compound	system	theory	remark	result
α-cristobalite SiO2(101) with 4.9 Q³ silanols/nm²	C atom (in C6H19HfInN3O2; bonded to 3 H and N; 1.3 Å above the adsorbate-free surface's top heavy atom) of the adsorbed product of the step In-O-H* + Hf(NMe2)4 → In-O-Hf(NMe2)3* + HNMe2 (earlier: InMe3 binds at O-H and loses Me as CH4, then H2O replaces the grafted group's Me with OH, releasing CH4 (twice)), surface coverage 0.61 nm⁻²	HSE06 ΔSCF on r2SCAN+rVV10 geometries	not checked against measurements; the product may have lower forms	C 1s XPS chemical shift vs. C bonded to 3 H and one N in gaseous tetrakis(dimethylamido)hafnium -0.09 eV
Ru(0001) surface with a monolayer of hydrogen adsorbed at fcc hollow sites	C atom (in C9H24NO3Si, which has no bond to the surface; bonded to 2 H, O and C; 4.1 Å above the adsorbate-free surface's top heavy atom; one of 2 alike) of reacted (3-aminopropyl)triethoxysilane (turned into C9H24NO3Si (with H from the slab, with no bond to the surface)), surface coverage 0.63 nm⁻²	RPBE ΔSCF on r2SCAN+rVV10 geometries	not checked against measurements; other products may be lower; the hole is probably overscreened in this small cell	core-level C 1s binding-energy shift (relative to C bonded to 2 H, O and C in gaseous APTES, after adding the adsorbate-free surface's work function) 0.39 eV